{"compound": "monoclinic AlGaTeSSe", "space_group": "Pc", "method": "GLLB-SC", "remark": "doubtful", "electron band mass [m₀]": 0.68}
{"compound": "orthorhombic Mn2IrO4", "space_group": "Cmmm", "method": "r²SCAN", "net magnetization [Bohr magnetons per atom]": 1.29}
{"compound": "tetragonal Cs2MgGeS4", "space_group": "I-42m", "method": "r²SCAN", "c13 [GPa]": 6.86, "c33 [GPa]": 106.8, "c44 [GPa]": 8.39, "ν (Hill average)": 0.286, "longitudinal sound velocity vl (polycrystalline) [km s⁻¹]": 3.486, "polycrystalline shear wave velocity [km s⁻¹]": 1.907}
{"compound": "hexagonal CeZnIn", "space_group": "P6_3/mmc", "method": "HSE", "density of states within about 0.2 eV of the Fermi energy [states/eV per atom]": 0.507, "spin polarization around the Fermi energy [%]": 30.16, "largest on-site spin moment [Bohr magnetons]": 1.106}
{"compound": "rutile-type RuO2", "system": "(001)-plane biaxial strain: -1%", "method": "optB88-vdW", "density of states within about 0.2 eV of the Fermi energy [states/eV per atom]": 0.575, "energy difference ΔE with respect to the unstrained lattice [meV per atom]": 2.788, "direction-averaged in-plane stress σip (positive for tension) [GPa]": -4.255}
{"compound": "Ru6Cu2IrCo6", "space_group": "Cm", "system": "-0.8% uniaxial strain along [001]", "method": "GGA-PBEsol", "remark": "not the ground state; doubtful: two programs disagree under PBEsol", "net magnetization [Bohr magnetons per atom]": 0.42}
{"compound": "rhombohedral Sc2InGaO6", "space_group": "R3", "system": "uniaxially strained by +1.5% along [11-20], zero transverse strain", "method": "HSE", "theoretical band-gap energy [eV]": 4.74}
{"compound": "tetragonal MnRh2Ge4", "space_group": "P4/mmm", "method": "HSE", "volume per atom [Å3/atom]": 14.7}